Calculated properties

HSE gives substitutional titanium on the zinc site in MgZn3Se4 in P-43m, no. 215 (an ordered alloy) a shortest Ti–Se bond length, q = +2 of 2.39 angstrom, an off-centre displacement of the Ti atom at charge +2 of 0.01 angstrom, a shortest Ti–Se bond length, q = +1 of 2.48 angstrom, an off-centre displacement of the Ti atom at charge +1 of 0.01 angstrom, a shortest Ti–Se bond length, q = 0 of 2.57 angstrom and an off-centre displacement of the Ti atom at charge 0 of 0.01 angstrom.